DFT results

compound, symmetry, case, functional, remark, result
MgTiRu2, P4/mmm, -, optB88-vdW, doubtful: it includes the strain energy of another functional's geometry, ΔEf -0.39 eV per atom
NaTlSeTe, I212121, on the lattice of NaInSeTe, DFT (r2SCAN), doubtful, mean clamped-ion dielectric constant 6.824; n∞ (orientational average) 2.612
ScNbSe4, C2/m, -, DFT (r2SCAN), -, electron effective mass 0.33 mₑ
Ga3In2N4Sb, Imm2, -, hybrid DFT (HSE06), -, ΔEf -0.09 eV per atom
ordered Ba0.5Sr0.5CuP, P-3m1, -, DFT (r2SCAN), -, ρ_calc 5.214 g/cm^3; avg. NN distance rNN 2.683 Å; a-axis lattice constant 4.145 Å; cell parameter along the c axis 8.863 Å; mean distance d_avg of the 3 nearest atoms from the Cu site 2.393 Å
Mg3Pt2Cu, Cmmm, -, vdW-DF-cx, -, volume per atom 15.7 A^3/atom
Zr6ScGa2O3, C2/m, -, DFT-PBEsol, -, Debye temperature (elastic) 356.7 K
Cs2CaMnBr6, P-3m1, -, hybrid DFT (HSE06), -, ρ_calc 3.744 g/cm^3; avg. NN distance rNN 2.964 Å; a-axis lattice constant 7.866 Å; cell parameter along the c axis 6.953 Å; mean distance d_avg of the 6 nearest atoms from the Ca site 2.873 Å
Ba2GaAl7, P-4m2, -, DFT-PBEsol, -, ΔEf -0.28 eV per atom
BePbGe2P4, I-4, -, MACE-MPA-0 (machine-learned potential), without LO-TO splitting, highest-frequency Γ mode without LO–TO splitting 495 cm⁻¹
rutile molybdenum(IV) oxide, -, +3.6% [110]/[001] shear strain, DFT-PBEsol, -, magnetization M 0.62 Bohr magnetons per atom
InGa2P3, I-4m2, "(001) biaxial strain, ε = +1.5%", PET-OMat-S (machine-learned potential), -, E(ε) − E(0) 3.268 meV atom⁻¹; half-trace of the in-plane stress tensor (compression negative) 1.527 GPa
YBi3O4Se2, Amm2, +1% biaxial strain in the (001) plane, DFT-PBEsol, -, E(ε) − E(0) 2.311 meV atom⁻¹; half-trace of the in-plane stress tensor (compression negative) 2.038 GPa
Mg2CdSc6In3, C2/m, +1.2% biaxial strain in the (100) plane, DFT (r2SCAN), -, maximum first-shell bond length around cadmium 3.368 Å; εzz (z normal to the (100) plane) -1.013 %
Ta2TiGeSi5, C2, -, hybrid DFT (HSE06), doubtful: it includes the strain energy of another functional's geometry, ΔEf -0.52 eV per atom
BaPbMgO2Br2, Cm, -, DFT-PBEsol, -, low-frequency dielectric constant 13.0